Calculated properties

Calculations on Li2CdGeS4 (I-4) with vdW-DF3-opt2 yield a calculated bandgap energy of 2.49 eV. Experimentally, Li2CdGeS4 (Pmn21) has a band gap of 3.15 eV.
Calculations on InTa(PO4)2 (C2/c) with DFT-r2SCAN yield a net magnetic moment μ of 0.00 μ_B/atom.
Calculations on KSr3PaO6 (potassium strontium protactinium oxide) (R-3c) (element: Sr) with r2SCAN, harmonic yield a minimum optical phonon frequency at q = 0 (r2SCAN, imaginary given as negative) of 64 cm-1, a highest Γ-point phonon frequency without LO-TO splitting (r2SCAN) of 651 cm-1, a lowest phonon frequency at cell-doubling wave vectors from r2SCAN (negative values denote imaginary modes) of 45 cm-1, a r2SCAN imaginary soft-mode frequency (most negative value, 0 if none) of 0 cm-1, a highest frequency in the r²SCAN phonon dispersion of 655 cm-1 and an average phonon frequency (r2SCAN) of 244 cm-1.
With DFT-r2SCAN, we obtain for Sn2WO5 (tin tungsten oxide) (P2_12_12_1) (spin-paired calculation) a mass density of 6.93 g cm⁻³ and an atomization energy per atom of 5.37 eV/atom.